Calculated properties

formula, space group, case, theory, remark, result
Q³ α-cristobalite SiO2(101) surface (4.9 SiOH nm⁻²), -, "band of the bend of OH bonded to B (mixed with the Si-O stretch of O bonded to B and Si; B-O stretch of O bonded to B and Si; the highest in wavenumber of 3 such; one mode per cell) at the reacting site before the step B-O-H* + Hf(NMe2)4 → B-O-Hf(NMe2)3* + HNMe2 (earlier: BCl3 binds at O-H and loses Cl as HCl, then H2O replaces the grafted group's Cl with OH, releasing HCl (twice)), simulation cell of 1.6 nm²", PBEsol, not checked against measurements, absolute IR intensity A per cell (E-field perpendicular to the surface) 50 km/mol
"hydroxylated monoclinic HfO2(-111), with 2.3 terminal OH and 2.3 bridging OH per nm²", -, "reaction OH* + H2O2 → OOH* + H2O (surface group's replacement), 1.31 nm² cell", RPBE//r2SCAN+rVV10, not checked against measurements; the barrier may be largely the molecule's release from another site; the reference surface relaxed to a lower form; the surface rearranged as it relaxed, activation energy from the adsorbed state 0.26 eV; ΔETS (vs. separated reactants) -0.49 eV; reverse barrier height measured from the adsorbed product state -0.08 eV; effective barrier with desorption included (largest climb from any state to a later one along the reaction path) 0.88 eV
free-standing (101) slab of polar orthorhombic (Pca21) Hf0.5Zr0.5O2 with 8 cation layers, -, "polar axis [001], Hf planes alternating with Zr planes, NH-for-O substitution at a coverage of 1 per 37 Å² on each surface", r2SCAN on r2SCAN+rVV10 geometries, not checked against measurements; includes the effect of the field from its faces' net charge; it may have no barrier to the lower form; only metastable, "slab excess energy over the bulk crystal and isolated NH3 and H2O at 0 K, divided by the combined area of both faces 2.393 J/m²; E − E_ref (ref.: bulk monoclinic P21/c with isolated NH3 and H2O at 0 K) 741.7 meV per cation"
reaction Ni(CH2CHCH2)(Cp)* → Ni(CH2CHCH)(Cp)* + H* on Ni/Si-terminated NiSi(111) precovered with 1.7 CH2CHCH2 per nm², -, A = 1.16 nm², r2SCAN+rVV10//rev-vdW-DF2, the same calculation in rev-vdW-DF2 missed its lab check on clean surfaces' barriers; the clean surface was searched harder than the layer; it binds differently on the clean surface, "ΔΔE_TS (covered − clean, each vs. gas phase) 0.00 eV"
reaction Si3H8* → SiH3SiH2* + SiH3* on Si-terminated tetragonal MoSi2(112) precovered with 14.5 F per nm², -, A = 1.24 nm², RPBE//rev-vdW-DF2, "not checked against measurements; the surface itself rearranges; the layer rearranges into a lower form than its reference; the layer rearranges into a higher form than its reference, and a lower one may exist; an adsorbed state may be short-lived; the layer has a lower arrangement that the search missed; may include a further rebuilding of the surface", "reaction energy E_rxn, non-interacting separate adsorbates 1.55 eV"
"Si dangling bond with one Ge, one O and one Si neighbour near the interface of HfO2/SiO2 on (001)-oriented Si0.5Ge0.5 strained to Si", -, "0.7 Å into the Si0.5Ge0.5 from interface 1, the upper (001) face of Si0.5Ge0.5 against SiO2, total charge +1, reaction: Si-H + H on an anion → bare Si + H2", HISS, one path at one site in one model; the same calculation in HSE06 missed its lab check, forward reaction barrier 0.33 eV; reverse reaction barrier 0.22 eV; energy of reaction (final minus initial state) 0.11 eV
(110)-oriented silicon with hydrogen surface termination outside the reaction site, -, "gain peak (mostly the Si-H stretch of SiH3 bonded to Si; the lower in wavenumber of 2 such) in the infrared difference spectrum (after less before, reacting groups only, field normal to the surface, 20 cm-1 line width) of the step SiH3CH3(g) → SiH3* + CH3* (at two bonded surface atoms (bare Si and bare Si)), simulation cell of 1.3 nm²", r2SCAN+rVV10, not checked against measurements; the product may have lower forms, "increase in IIR per cell, reported as one line of the same peak amplitude 30 km/mol"
the reaction Al(CH3)2Cl* → Al(CH3)Cl* + CH3* on Al/Sc-terminated Al3Sc(111) precovered with 3.0 (Cp) per nm², -, 2.03 nm² cell, harmonic transition-state theory on rev-vdW-DF2, "this method missed its lab check on clean surfaces' barriers; the surface itself rearranges; may include a further rebuilding of the surface; may be too fast, as any rise to the separated fragments isn't counted", log10 of the forward rate constant in s⁻¹ at 200 °C 3.1; log10 of the forward rate constant in s⁻¹ at 300 °C 4.6; log10 of the forward rate constant in s⁻¹ at 400 °C 5.7
atomic O adsorbed on Al/Rh-terminated RhAl(110) precovered with 5.9 Al(CH3) per nm², -, A = 1.01 nm², rev-vdW-DF2, an adsorbed state may be short-lived, total net Bader charge summed over the adsorbate atoms -1.28 e; ΔWF on adsorption 0.01 eV; upper end of the adsorbate's harmonic vibrational spectrum 571 cm⁻¹
shorted thin-film capacitor of wurtzite-structured Al0.67Sc0.33N(0001) with Ti-terminated TiN(111) as top and bottom electrodes, -, "8 cation planes thick, ordered alloy with zigzag chains of the rarer cation, rock-salt TiN strained to fit the film, abrupt single-domain model, with Hf in place of all the outermost cations at its top interface, polarized toward the top interface", TASK on r2SCAN+rVV10 geometries, the same calculation in HSE06 missed its lab check; the electrode is strained by up to 5.6%, electron barrier Φe at the interface with negative bound polarization charge 0.74 eV; n-type Schottky barrier with polarisation pointing towards the interface 1.20 eV; p-type SBH (polarization away from the interface) 3.15 eV; Schottky barrier for holes ΦBp (P toward the contact) 2.69 eV
the reaction AlCl2* → AlCl* + Cl* on Al/Co-terminated CoAl(110) precovered with 5.5 P per nm², -, 0.91 nm² cell, r2SCAN+rVV10//rev-vdW-DF2, the same calculation in rev-vdW-DF2 missed its lab check on clean surfaces' barriers; the energy of spin polarization is rev-vdW-DF2's; the saddle has no imaginary mode on a rigid slab; the surface itself rearranges; the slab's lower magnetic state isn't used, reverse activation barrier from the separately adsorbed products 0.26 eV
AlN(0001) with 75% F coverage relative to the top-layer Al sites, -, "surface Al atom (bonded to 3 N, and to P of the adsorbate; 1.7 Å below the adsorbate-free surface's top heavy atom) beside intact adsorbed PH3, θ = 1.00 nm⁻²", HSE06 ΔSCF on r2SCAN+rVV10 geometries, "its lab check passed, but had no case like this; the slab has an unscreened polarization field; the slab's own field lowers the top's lines by roughly 0.55 eV against the substrate's; its calibration, in a metal, may not carry over; a bond of the surface opens", "Al 2p3/2 core ionization energy (relative to the vacuum level of the surface with no adsorbate, calibrated using one experimental peak) 80.07 eV"
zincblende GaAs, -, "hafnium-for-gallium substitution, charge 0, spin 1/2, about D2 symmetry, nucleus: Ga with 4 As at 2.45 to 2.46 Å, 4.04 Å from the atom with the most spin, mean of 4 alike", r2SCAN on HSE06 geometries, another electronic state than HSE06's; the isotropic part lacks core polarization; in a test radical the isotropic part was over 25% off the all-electron value, ⁶⁹Ga isotropic hyperfine coupling 29.4 MHz; Ga-69 dipolar hyperfine constant A_dip (A∥ = A_iso + 2A_dip) 0.44 MHz
amorphous Al2O3 surface with OH at an areal density of 7.2 nm⁻², -, "O atom (bonded to C and Hf; O-C 1.41 Å, O-Hf 1.99 Å; one of 2 alike) of intact adsorbed Hf(OiPr)4, θ = 0.45 nm⁻²", PBEsol ΔSCF on r2SCAN+rVV10 geometries, "its lab check passed, but had no case like this; one small patch, and a learned potential made the glass; the surface is metastable, as it has a lower form", "O 1s core ionization energy (relative to the vacuum level of the surface with no adsorbate, calibrated using one experimental peak) 535.41 eV; oxygen 1s core-electron binding energy shift (ΔCEBE) from the same level in the substrate -0.63 eV"
an extra In atom in amorphous MoN, -, "relaxed from the largest voids, mean over sites", r2SCAN, a learned potential made the glass, Bader charge of In at its equilibrium site 0.73 e; volume of the Bader basin of In at its resting site 16.7 Å3; on-site magnetic moment of indium in its relaxed configuration 0 μ_B; equilibrium distance between In and the closest atom 2.19 Å
adsorbate-free Mo(110), -, "surface Mo atom (bonded to 10 Mo, and to Ti and Br of the adsorbate; 0.1 Å below the adsorbate-free surface's top heavy atom; one of 2 alike) beside intact adsorbed TiBr4, θ = 0.89 nm⁻²", r2SCAN on r2SCAN+rVV10 geometries, "partly dissociated, with a bond stretched by over 18%; at best metastable, as a reacted form is lower", "net Bader charge of the molybdenum atom in the ground state -0.04 e; Bader charge on Mo in the core-hole state, including the charge of the hole -0.48 e"
CHCHC* ⟶ CHCC* + H* on the Si-terminated ZrSi2(021) surface (c < a < b), -, -, RPBE//rev-vdW-DF2, not checked against measurements, "reaction energy E_rxn, non-interacting separate adsorbates 0.30 eV"
"amorphous mixed oxide of indium, gallium and zinc in the atomic proportions 3:1:1", -, "O atom (bonded to 1 In and 2 Zn at 1.88 to 2.09 Å), quenched, defect-free, sample ID 6", LAK on r2SCAN geometries, such values missed their lab check; a learned potential made the glass, oxygen-17 quadrupolar coupling C_Q 4.26 MHz
"amorphous mixed oxide of indium, gallium and zinc in the atomic proportions 1:2:1", -, "Ga atom (bonded to 4 O; 3.85 Å from the defect) at an O vacancy with one H 3.9 Å away (charge -1; as H on metal; the missing O was bonded to 2 Ga and 1 Zn; the metals nearest to the vacant site are Ga at 1.3 Å, Ga at 2.1 Å, In at 2.1 Å, Ga at 3.3 Å and Ga at 3.4 Å)", r2SCAN, "not checked against measurements; a learned potential made the glass; metals trap two of the electrons, and in HSE06 such forms are almost never as stable as charge +1; without the cell's charged background, about 0.2 eV higher per unit of positive charge; with the core hole its sign may differ", initial-state Ga 1s core-level binding energy shift relative to the Ga average in the defect-free film -0.46 eV; initial-state chemical shift of the Ga 1s XPS binding energy from the same atom's defect-free value -0.04 eV
"HfO2:(Y,V) in the polar Pca2₁ phase, on 9.38% and 9.38% of cation sites respectively", -, "unstressed, disorder represented by a single Hf26Y3V3O64 quasirandom cell", HSE06, not checked against measurements; the polar phase is strongly distorted, calculated bandgap (counting any defect levels) 3.73 eV
beta-Si3N4, -, "silver-for-silicon substitution, charge +1, spin 2, about Cs symmetry, nucleus: N with 2 Si at 1.76 Å and 1 Ag at 2.03 Å, with the most spin", PBEsol on HSE06 geometries, the ground state is unsure, ¹⁴N isotropic hyperfine coupling constant 10.9 MHz; ¹⁴N dipolar HFCC A_dip (A∥ = A_iso + 2A_dip) 4.08 MHz; ¹⁴N quadrupole coupling constant e²qQ/h 0.78 MHz; atomic spin population (Voronoi partitioning) 0.749 electrons
cubic C, "Fd-3m, no. 227", "substitutional hafnium, lowest formation energy configuration for each q", HSE06, -, donor level (0/+1) above Ev 0.51 eV; pressure coefficient of the energy separation from the VBM up to the (+1/0) level 1 meV/GPa; pressure coefficient of EC − ε(+1/0) 4 meV/GPa
CH3OH* → CH2OH* + H* step on the (111) facet of Ir precovered with 1.9 hfac per nm², -, "1.61 nm² cell, hfac: hexafluoroacetylacetonate", harmonic transition-state theory on optB88-vdW//rev-vdW-DF2, the same calculation in rev-vdW-DF2 missed its lab check on clean surfaces' barriers, log10 of the forward rate constant in s⁻¹ at 200 °C 2.7; log10 of the forward rate constant in s⁻¹ at 300 °C 4.4; log10 of the forward rate constant in s⁻¹ at 400 °C 5.6; log10 of the backward rate constant in site⁻¹ s⁻¹ at 300 °C and unit coverages 6.0
zincblende GaP, -, "tin-for-phosphorus substitution, total magnetic moment 1 μB for q = 0 and 0 μB for q = -1", r2SCAN, such values missed their lab check, free-to-bound emission linewidth at 0 K (electron capture in charge state 0) 0.17 eV; emission bandwidth at 0 K for hole capture by a center of charge -1 0.13 eV